[transition-state theory on rev-vdW-DF2//r²SCAN+rVV10 (no better than guessing on published processes)] bare Cu(111) versus methylated amorphous SiO2 (a model of SiOCH), with 2.8 Si-CH3 and 1.4 OH per nm², initial uptake of tricarbonyl(1,3-cyclohexadiene)ruthenium with no inhibitor, at 10 Pa precursor (remark: this method missed its lab check on sticking probabilities; first steps on ideal surfaces, not a film's selectivity; one patch of a glass that a learned potential made; the limits are for a further step that takes 1 s or no time; the slab may have a lower form; this approach missed its lab check on selectivity): lower limit of log_10[R_uptake(Cu(111))/R_uptake(SiOCH)] at 150 °C = 11.4, lower limit of log_10[R_uptake(Cu(111))/R_uptake(SiOCH)] at 250 °C = 7.3, lower limit of log_10[R_uptake(Cu(111))/R_uptake(SiOCH)] at 350 °C = 4.5
[transition-state theory on HSE06-D3(BJ)//r²SCAN+rVV10] amorphous SiO2 with 4.1 OH per nm², reaction O-H* + Mn(iPr-amd)2 → O-Mn(iPr-amd)* + HiPr-amd (Mn(iPr-amd)2 = bis(N,N'-diisopropylacetamidinato)manganese) at a full inhibitor layer of (dimethylamino)trimethylsilane (bound by SiMe3(NMe2) + H* → SiC3H9* + C2H7N; 2.8 per nm²), less one molecule per cell,, 1.45 nm² cell, gas at 10 Pa (remark: not checked against measurements; crowded by its periodic images; one patch of a glass that a learned potential made; the slab has a lower form; with estimated vibrations): Arrhenius activation energy for reaction from the adsorbed state (250 °C) = 0.63 eV, log10 k_fwd (k_fwd in s⁻¹, adsorbed reactant) at 250 °C = 4.2